First-principles data

LiMoO2 (space group F-43m, #216) by HSEsol -> volume per atom 9 Å³/atom